First-principles data

AlGaPSb [Pm, No. 6]
functional: PBE
polycrystalline shear modulus in the Voigt-Reuss-Hill approximation: 33.64 GPa
VRH Young's modulus: 84.59 GPa
isotropic Poisson ratio (VRH): 0.257
Vickers hardness predicted by an empirical model: 5.080 GPa
longitudinal sound velocity vl (polycrystalline): 5.015 km/s
vt (polycrystal): 2.867 km/s

Mn3Ge [P63/mmc], (0001) surface, 6.2 Å film
functional: PBEsol
remark: doubtful
WF: 4.65 eV

Al3Ga2InN6 [Pm, No. 6]
functional: LDA
remark: doubtful: it includes the strain energy of another functional's geometry
ΔEf: -1.06 eV atom⁻¹

CdLa2O6Sn [P2_1/c, No. 14]
functional: PBE0@PBE
calculated bandgap: 3.46 eV

Bi2GeTe4 [R-3m, No. 166], nanosheet, 2-layer-thick film
functional: r2SCAN+rVV10
calculated minimum direct band gap: 0.944 eV
measured: bulk Bi2GeTe4 (R-3m): band gap = 0.23 eV

cubic strontium fluoride, Ca on the Sr site (CaSr), 1/8 substitution
functional: PBEsol
a: 5.716 Å
average distance from the dopant site to its 8 nearest neighbors: 2.408 Å
volumetric strain based on volume per atom: -2.060 %

Ag4Cs3KTe8Ti2 [Amm2, No. 38]
functional: r2SCAN
ΔEf: -0.87 eV atom⁻¹

HfTiS4, neutral Hf-on-Ti antisite in a sheet, 36-atom cell
functional: PBE
electron affinity χ: 5.59 eV